Computed values

Q: What does ωB97X-D3(BJ) give for gaseous Ni(O2CH)⁺ (triplet, cation of: (formato)nickel)?
A: The nickel–oxygen distance (centre to ligand) is 1.920 Å and the O–Ni–O angle is 68 deg.

Q: What does PBE0-D3(BJ) give for gaseous Ni(dmamp)2 (dmamp: 1-dimethylamino-2-methyl-2-propoxo) (remark: a ground state's spin is unsure)?
A: The interatomic distance between the central nickel atom and the oxygen atom of the ligand is 1.832 Å, the interatomic distance between the central nickel atom and the nitrogen atom of the ligand is 1.949 Å, the central Ni atomic charge from intrinsic atomic orbitals is 0.95 e and the QTAIM charge on the central Ni is 1.00 e.